Task: estimate the r²SCAN result for Ba₂In₃Ir₂Sn (#8) (remark: metallic, and in good metals electrons carry most of the heat).
Answer: bulk/shear modulus ratio 1.90, vl 3.26 km s⁻¹, S-wave velocity VS 1.81 km s⁻¹, average acoustic velocity 2.02 km s⁻¹, Debye temperature (ΘD) 202 K and minimum lattice thermal conductivity 0.43 W/(m K)

Q: What does r²SCAN give for GeLaTi (#129) (remark: metallic, and in good metals electrons carry most of the heat)?
A: The bulk/shear modulus ratio is 1.60, the vl is 4.42 km s⁻¹, the S-wave velocity VS is 2.58 km s⁻¹, the average acoustic velocity is 2.86 km s⁻¹, the Debye temperature (ΘD) is 296 K and the minimum lattice thermal conductivity is 0.64 W/(m K).

Q: What does r²SCAN give for Au₃Pt₂ (#166) (remark: metallic, and in good metals electrons carry most of the heat)?
A: The bulk/shear modulus ratio is 5.42, the vl is 3.50 km s⁻¹, the S-wave velocity VS is 1.35 km s⁻¹, the average acoustic velocity is 1.53 km s⁻¹, the Debye temperature (ΘD) is 178 K and the minimum lattice thermal conductivity is 0.53 W/(m K).

Task: estimate the r²SCAN result for CaPtTeO6 (P312).
Answer: bulk/shear modulus ratio 2.06, vl 5.41 km s⁻¹, S-wave velocity VS 2.94 km s⁻¹, average acoustic velocity 3.28 km s⁻¹, Debye temperature (ΘD) 414 K and minimum lattice thermal conductivity 1.1 W/(m K)

Task: estimate the r²SCAN result for IrRu₃Y₂ (#194) (remark: metallic, and in good metals electrons carry most of the heat).
Answer: bulk/shear modulus ratio 3.24, vl 5.02 km s⁻¹, S-wave velocity VS 2.34 km s⁻¹, average acoustic velocity 2.64 km s⁻¹, Debye temperature (ΘD) 302 K and minimum lattice thermal conductivity 0.80 W/(m K)

Task: estimate the r²SCAN result for Mg₃N₂ (#194).
Answer: bulk/shear modulus ratio 1.46, vl 9.12 km s⁻¹, S-wave velocity VS 5.45 km s⁻¹, average acoustic velocity 6.03 km s⁻¹, Debye temperature (ΘD) 774 K and minimum lattice thermal conductivity 2.1 W/(m K)

Q: What does r²SCAN give for As₂CaO₈Sn (#12)?
A: The bulk/shear modulus ratio is 1.51, the vl is 5.23 km s⁻¹, the S-wave velocity VS is 3.10 km s⁻¹, the average acoustic velocity is 3.43 km s⁻¹, the Debye temperature (ΘD) is 429 K and the minimum lattice thermal conductivity is 1.1 W/(m K).

Task: estimate the r²SCAN result for CuAgGa (C2/m) (remark: metallic, and in good metals electrons carry most of the heat).
Answer: bulk/shear modulus ratio 3.42, vl 4.09 km s⁻¹, S-wave velocity VS 1.88 km s⁻¹, average acoustic velocity 2.12 km s⁻¹, Debye temperature (ΘD) 255 K and minimum lattice thermal conductivity 0.72 W/(m K)